{"formula": "AcFBrI", "case": "sheet", "xc": "HSE", "remark": "doubtful", "EA [eV]": 2.66}
{"formula": "titanium chromium nitride (Ti3Cr2N5)", "sg": "Immm, no. 71", "case": "(001) slab, 21.9 Å film", "xc": "GGA-PBEsol", "surface formation energy [J m⁻²]": 2.72}
{"formula": "Zn2Al3 intermetallic", "sg": "P-3m1, no. 164", "xc": "HSE", "remark": "doubtful: it includes the strain energy of another functional's geometry", "heat of formation [eV atom⁻¹]": 0.06}
{"formula": "terbium boride (TbB2)", "case": "(11-20) thin film, about 8 Å thick, with Sc for the outermost Tb", "xc": "GGA-PBEsol", "DOS within ~0.2 eV of EF [states/eV per atom]": 1.154, "spin polarization near the Fermi level [%]": -73.18, "largest on-site spin moment [μB]": 6.059}
{"formula": "Hf3CoGa3 intermetallic", "sg": "C2/m, no. 12", "case": "(001) slab, 12.4 Å film", "xc": "HSE", "DOS within ~0.2 eV of EF [states/eV per atom]": 0.533}
{"formula": "Zr8CN2", "sg": "C2/m", "xc": "PET-OMAD-S (machine-learned potential)", "isotropic shear modulus μ (Hill approximation) [GPa]": 63.87, "polycrystalline Young's modulus (Hill) [GPa]": 164.2, "Poisson's ratio νH in the Hill approximation": 0.285, "longitudinal sound speed in the polycrystalline material [km/s]": 5.637, "vt (polycrystal) [km/s]": 3.090, "Debye temperature ΘD from the average sound velocity [K]": 396.0}
{"formula": "Co2Pt2Ni3 intermetallic", "sg": "I4/mmm, no. 139", "xc": "GGA-PBEsol", "C13 [GPa]": 206.6, "C33 [GPa]": 282.7, "C44 [GPa]": 130.9, "largest on-site spin moment [μB]": 1.793, "Poisson's ratio νH in the Hill approximation": 0.325, "longitudinal sound speed in the polycrystalline material [km/s]": 5.239}
{"formula": "Sr6InAl", "sg": "I4/mmm", "case": "(100) surface, 8.6 Å film", "xc": "r²SCAN", "work function [eV]": 2.79}